Calculations on Pd on the Ba site in rhombohedral TiBaO3 with HSE yield a nearest-neighbour distance dNN of Pd (neighbour: O), charge +2 of 1.87 Å, an off-centre displacement of the Pd atom at charge +2 of 1.02 Å, a nearest-neighbour distance dNN of Pd (neighbour: O), charge +1 of 1.92 Å, an off-centre displacement of the Pd atom at charge +1 of 1.34 Å, a nearest-neighbour distance dNN of Pd (neighbour: O), charge 0 of 2.02 Å and an off-centre displacement of the Pd atom at charge 0 of 1.49 Å. Calculations on Pd on the Y site in rhombohedral YOF [No. 166] with DD-RSH-CAM (remark: this charge state isn't settled) yield a nearest-neighbour distance dNN of Pd (neighbour: O), charge -1 of 1.95 Å, an off-centre displacement of the Pd atom at charge -1 of 1.06 Å, a nearest-neighbour distance dNN of Pd (neighbour: O), charge -2 of 2.14 Å, an off-centre displacement of the Pd atom at charge -2 of 0.89 Å, a nearest-neighbour distance dNN of Pd (neighbour: O), charge -3 of 2.07 Å and an off-centre displacement of the Pd atom at charge -3 of 1.09 Å. Calculations on Pd on the Te site in α-TeO2 [No. 92] with r²SCAN (remark: this charge state isn't settled) yield a nearest-neighbour distance dNN of Pd (neighbour: O), charge -3 of 2.09 Å, an off-centre displacement of the Pd atom at charge -3 of 0.73 Å, a nearest-neighbour distance dNN of Pd (neighbour: O), charge -4 of 2.07 Å and an off-centre displacement of the Pd atom at charge -4 of 1.05 Å. With DD-RSH-CAM, we obtain for Pd on Ta's site in ferroelectric LiTaO3 [R3c] a nearest-neighbour distance dNN of Pd (neighbour: O), charge -3 of 2.15 Å, an off-centre displacement of the Pd atom at charge -3 of 0.13 Å, a nearest-neighbour distance dNN of Pd (neighbour: O), charge -4 of 2.18 Å, an off-centre displacement of the Pd atom at charge -4 of 0.11 Å, a nearest-neighbour distance dNN of Pd (neighbour: O), charge -5 of 2.04 Å and an off-centre displacement of the Pd atom at charge -5 of 1.32 Å. With HSE, we obtain for a Pd interstitial defect in wurtzite BeO a nearest-neighbour distance dNN of Pd (neighbour: O), charge +4 of 1.92 Å, a nearest-neighbour distance dNN of Pd (neighbour: O), charge +3 of 1.94 Å, a nearest-neighbour distance dNN of Pd (neighbour: O), charge +2 of 1.86 Å, a nearest-neighbour distance dNN of Pd (neighbour: O), charge +1 of 1.94 Å, a nearest-neighbour distance dNN of Pd (neighbour: O), charge 0 of 1.89 Å and a nearest-neighbour distance dNN of Pd (neighbour: Be), charge -2 of 2.00 Å. With HSE, we obtain for interstitial Pd in hexagonal La2O3 [P-3m1] a nearest-neighbour distance dNN of Pd (neighbour: O), charge -2 of 2.63 Å. Calculations on Pd on the Ti site in ordered PbZr0.5Ti0.5O3 [No. 160] with HSE (remark: this charge state isn't settled) yield a nearest-neighbour distance dNN of Pd (neighbour: O), charge +2 of 1.96 Å and an off-centre displacement of the Pd atom at charge +2 of 0.18 Å. With DD-RSH-CAM, we obtain for a Pd interstitial defect in ceria (CeO2) (remark: this charge state isn't settled) a nearest-neighbour distance dNN of Pd (neighbour: O), charge +6 of 1.94 Å and a nearest-neighbour distance dNN of Pd (neighbour: O), charge -2 of 2.47 Å.